{"compound": "gaseous Cr(CO)4(NCMe)", "system": "name: (acetonitrile)tetracarbonylchromium", "method": "r2SCAN-D4//ωB97X-D3(BJ)", "remark": "not checked against measurements; the ion may have a lower form", "AEA (anion rearranges) [eV]": 1.59}
{"compound": "clean Si(001)-2×1 with a top layer of P", "system": "neutral Sb atom on Si's site, simulation cell of area 2.36 nm²", "method": "rev-vdW-DF2//r2SCAN+rVV10", "remark": "r2SCAN+rVV10 missed its lab check; a carrier lies partly on the slab's underside; a state is metallic, and so sensitive to the k-mesh", "layer-9-to-layer-2 segregation energy, negative for favourable segregation [eV]": -0.53, "E_seg (9th → 3rd atomic layer, between the dimer rows), negative when favorable [eV]": -0.25, "surface segregation energy from the 9th to the 4th atomic layer (between dimer rows), negative if favored [eV]": -0.15, "segregation energy from the ninth atomic layer to the fourth atomic layer (under a dimer row), negative if favorable [eV]": 0.16, "E_seg(9→6), negative if favourable [eV]": 0.01}
{"compound": "Ru(0001), with a full layer of H in fcc hollows", "system": "C atom (bonded to 2 H, C and Si) of intact adsorbed (3-aminopropyl)triethoxysilane, coverage 0.63 per nm²", "method": "RPBE ΔSCF on r2SCAN+rVV10 geometries", "remark": "its lab check passed, but had no case like this; at best metastable, as a reacted form is lower; the hole is probably overscreened in this small cell", "BE(C 1s) relative to the Fermi edge with single-line experimental calibration [eV]": 284.65}
{"compound": "hydroxylated α-cristobalite SiO2(101) (single silanols, 4.9 OH/nm²)", "system": "reaction O-H* + In(NMe2)3 → O-In(NMe2)2* + HNMe2 (first ligand exchange), simulation cell of area 1.63 nm²", "method": "r2SCAN+rVV10", "remark": "this method missed its lab check on barriers; no saddle was found; other bonds change too", "overall activation energy (maximum energy increase from any state to any later state, including desorption) [eV]": 1.00}
{"compound": "OH-terminated a-Ta2O5 with 0.8 HCl/nm² adsorbed (rearranged structure)", "system": "cell area 1.27 nm²", "method": "r2SCAN+rVV10", "remark": "one patch of a glass that a learned potential made; the starting surface has a lower form", "broken backbonds per supercell": 0}
{"compound": "Ga atom dissolved interstitially in amorphous Ni60Nb40", "system": "geometry-optimized from the largest cavities, site average", "method": "r2SCAN", "remark": "a learned potential made the glass", "QTAIM charge of Ga at the equilibrium position [e]": -0.20, "volume assigned to gallium at rest by Bader partitioning of the charge density [Å³]": 13.5, "on-site magnetic moment of gallium in its relaxed configuration [μ_B]": 0, "relaxed NN distance around Ga [Å]": 2.30}
{"compound": "amorphous phase of WO3", "system": "reaction W-O + H2S → W-SH + H-O of one molecule with one W-O bond, at one 1.7 Å bond picked for a low transition state, with the attacked W bonded to 4 O, and the leaving O to 1 W, in the product", "method": "r2SCAN+rVV10", "remark": "a learned potential made the glass; other bonds change too; its cells are open ones, with large voids; the attacked bond doesn't fully break", "leaving-group distance d(W–O_lg) at the attacked W [Å]": 1.84, "r(W_attacked–S_molecule) [Å]": 2.71, "distance d(S–H) between the molecule's S and the H being transferred [Å]": 4.12, "distance between the leaving O and the transferred H [Å]": 0.98}
{"compound": "single Cu atom adsorbed on Ag(100)", "method": "r2SCAN+rVV10", "nearest Ag neighbor distance in the transition-state geometry of the most favorable hop [Å]": 2.45, "adatom z coordinate at the saddle point of the easiest hop, with the clean surface's topmost atom at z = 0 [Å]": 1.87, "q_Bader at the saddle point of the easiest hop [e]": 0.03, "magnitude of the Hirshfeld atomic spin population N↑ − N↓ of the adatom at the easiest hop's saddle point [μ_B]": 0.00}
{"compound": "amorphous In-Ga mixed oxide with a molar In-to-Ga ratio of 1:1", "system": "O atom (bonded to 2 In and 1 Ga; 2.88 Å from the defect) at an O vacancy holding two H (charge 0; as two H on metals; the missing O was bonded to 3 Ga; nearest metals Ga at 1.6 Å, Ga at 2.1 Å, Ga at 2.4 Å, In at 3.3 Å and Ga at 3.4 Å)", "method": "LAK on r2SCAN geometries", "remark": "such values missed their lab check; a learned potential made the glass; includes a lasting rearrangement of the glass", "C_Q(¹⁷O) [MHz]": 5.30}
{"compound": "HfZrO4", "space_group": "Pc", "system": "vacancy of O next to a vacancy of O, on the O site with 2 Hf + 1 Zr neighbours at a mean 2.11 Å and the O site with 2 Hf + 2 Zr neighbours at a mean 2.19 Å, net spin 0 μB at charge +2 and 1 μB at charge +1", "method": "HISS", "remark": "a lower electronic state was found; such values missed their lab check", "PL band width W(0 K) for electron capture by the +2 state [eV]": 0.50}
{"compound": "amorphous In-Ga mixed oxide with a molar In-to-Ga ratio of 1:2", "system": "Ga atom (bonded to 4 O at 1.83 to 1.87 Å) (the lower in coupling of 2 such), defect-free, melt-quenched sample 7", "method": "HSE06 on r2SCAN geometries", "remark": "such values missed their lab check; a learned potential made the glass", "nuclear quadrupole coupling constant C_Q of ⁷¹Ga [MHz]": 11.0}
{"compound": "cubic zinc selenide", "system": "nitrogen on the selenium site complexed with a vacant selenium site, most favourable atomic arrangement for each defect charge", "method": "r2SCAN", "remark": "not checked against measurements", "minimum principal component of the elastic dipole tensor, charge state +1, Fermi level at the valence band maximum (positive for expansion) [eV]": -4.8, "intermediate principal value of the force dipole tensor (elastic dipole, positive for dilation of the crystal) in the +1 charge state, EF at the valence band top [eV]": -4.6, "highest principal component of the elastic dipole tensor, P_max (charge state +1, Fermi level at the valence band maximum, positive for expansion of the host) [eV]": -1.6}
{"compound": "amorphous phase of Al3O3N", "system": "reaction Al-O + HBr → Al-Br + H-O of one molecule with one Al-O bond, at one 1.76 Å bond picked as typical, with the attacked Al bonded to 2 O and 2 N, and the leaving O to 3 Al at angles of 93° and 137° to the bond, before the molecule comes", "method": "r2SCAN+rVV10", "remark": "a learned potential made the glass", "QTAIM charge of the attacked Al center [e]": 2.43, "Bader charge on the leaving O atom [e]": -1.68}
{"compound": "monoclinic zirconia", "space_group": "P2_1/c", "system": "nitrogen on the oxygen site complexed with titanium on the zirconium site, net charge +3, oxygen site of coordination number 3, defect symmetry C1", "method": "r2SCAN", "average N–O bond length over 2 bonds to the defect N [Å]": 1.442, "total magnetic moment (spin contribution) [μ_B]": 0}
{"compound": "polar orthorhombic (Pca21) Hf0.5Zr0.5O2 with Ga on 3.12% of the cation sites and P on 3.12% of the cation sites", "system": "stress-free, one quasi-random Hf15Zr15GaPO64 cell, uniform polarization reversal with oxygen crossing the cation planes, through Pbcm", "method": "r2SCAN+rVV10", "V/N_cation at the transition state [Å³]": 32.68, "calculated band-gap energy (at the transition state) [eV]": 4.15}
{"compound": "Rh", "space_group": "Fm-3m", "system": "randomly placed Re atoms on Rh sites, 2.9 per 100 lattice sites", "method": "PBEsol", "typical nearest-neighbour Re–Re separation [Å]": 4.16, "typical distance d(Re–Rh) to the closest Rh atom [Å]": 2.63, "typical nearest-neighbour Rh–Rh separation [Å]": 2.66}
{"compound": "rutile titanium dioxide", "system": "mercury on the titanium site, N↑ − N↓ equivalent to 0 μB at q = +2 and 1 μB at q = +1", "method": "DD-r2SCAN", "remark": "one charge is never the lowest (negative U); depends on the cell's size", "generalized coordinate change ΔQ, charge states +2/+1 [amu^½ Å]": 1.76, "peak atomic displacement for the +2/+1 charge-state pair [Å]": 0.13}
{"compound": "amorphous oxide with a metal composition of In:Ga:Zn = 3:1:2", "system": "Ga atom (with a share of the trapped electrons; neighbours O at 1.88, 1.90 and 1.93 Å; nearest metal Zn at 2.41 Å; 2.97 Å from the defect) at interstitial H (charge -1; as a hydroxyl; nearest metals Ga at 2.3 Å, In at 2.6 Å, In at 2.8 Å, In at 2.8 Å and Ga at 3.0 Å)", "method": "LAK ΔSCF on r2SCAN geometries", "remark": "not checked against measurements; a learned potential made the glass; it may ionize in a larger cell; metals trap two of the electrons, and in HSE06 such forms are almost never as stable as charge +1; without the cell's charged background, about 0.2 eV higher per unit of positive charge", "Ga 2p core-level binding energy shift relative to the Ga average in the defect-free film [eV]": -0.83}
{"compound": "ferroelectric orthorhombic hafnium oxide", "system": "tantalum on the hafnium site complexed with zirconium on the hafnium site, charge 0, spin 1/2, about C1 symmetry, nucleus: Ta with 7 O at 2.02 to 2.26 Å, part of the defect and with the most spin", "method": "HSE06", "remark": "the electron may be partly the host's own", "spin density integrated over the atom's Voronoi cell [electrons]": 0.703, "spin-up minus spin-down s occupation in the atom's PAW sphere [electrons]": 0.080, "atomic p spin population ρp (PAW sphere) [electrons]": 0.002, "d-orbital spin population in the atom's PAW sphere [electrons]": 0.695, "f-orbital spin population in the atom's PAW sphere [electrons]": 0.001}
{"compound": "amorphous In-Zn oxide (In:Zn = 5:1)", "system": "O atom (bonded to 3 In and 1 Zn; 2.49 Å from the defect) at an O vacancy holding two H (charge +2; as one H on metal and a hydroxyl; the missing O was bonded to 3 In; nearest metals In at 2.0 Å, In at 2.1 Å, In at 2.3 Å, Zn at 3.4 Å and In at 3.6 Å)", "method": "r2SCAN", "remark": "such values missed their lab check; a learned potential made the glass", "C_Q(¹⁷O) [MHz]": -2.76, "asymmetry ηQ of the quadrupole coupling tensor": 0.17}
{"compound": "amorphous oxide with a metal composition of In:Ga:Zn = 1:1:2", "system": "O atom (bonded to 1 Ga and 2 Zn; 3.31 Å from the defect) at an O vacancy (charge +2; the missing O was bonded to 2 Ga and 1 Zn; nearest metals Zn at 2.6 Å, Ga at 2.9 Å, Ga at 3.0 Å, Zn at 3.1 Å and Zn at 3.2 Å)", "method": "r2SCAN", "remark": "such values missed their lab check; a learned potential made the glass; includes a lasting rearrangement of the glass", "C_Q(¹⁷O) [MHz]": 4.37, "asymmetry ηQ of the quadrupole coupling tensor": 0.45}
{"compound": "NH2/H-terminated AlN(10-10) (one NH2 on each surface Al, one H on each surface N)", "system": "band of the rock of NH2 bonded to Al (6 modes per cell) at the reacting site before the step N-H* + HfCl4 → N-HfCl3* + HCl, simulation cell of 0.9 nm²", "method": "HSE06-D3(BJ)", "remark": "not checked against measurements; this method's intensities are noisy here, and weak ones by twofold or more", "out-of-plane IR intensity per cell [km/mol]": 35}
{"compound": "Co diffusion along the coherent interface of Cu(111) with two sheets of h-BN", "system": "near-coincidence 1:1 cell, rotated through 0°, BN layer under 0.7% and 0.7% in-plane strain", "method": "RPBE+D4", "remark": "the same calculation in r2SCAN missed its lab check; an idealized interface; its electronic state is unsure; its dispersion energy is unsure", "ΔE of the Co interstitial or interstitialcy vs. the most stable Co configuration there [eV]": 1.20}
{"compound": "β-Si3N4(0001) surface terminated with 6.0 NH2 and 6.0 NH per nm²", "system": "band of the antisymmetric C-H stretch of CH3 bonded to N (the lower in wavenumber of 2 such; 4 modes per cell) at the reacting site before the step N-Hf(NH2)(NMe2)2* + NH3 → N-Hf(NH2)2(NMe2)* + HNMe2 (earlier: Hf(NMe2)4 binds at N-H and loses NMe2 as HNMe2, then NH3 replaces the grafted group's NMe2 with NH2, releasing HNMe2), simulation cell of 1.5 nm²", "method": "r2SCAN+rVV10", "remark": "such values missed their lab check in r2SCAN+rVV10", "intensity-weighted band centre (harmonic) [cm^-1]": 2933, "anharmonic wavenumber estimated from a Morse potential [cm^-1]": 2801, "harmonic wavenumber ν̃ of the deuterated analogue (D instead of H) [cm^-1]": 2170}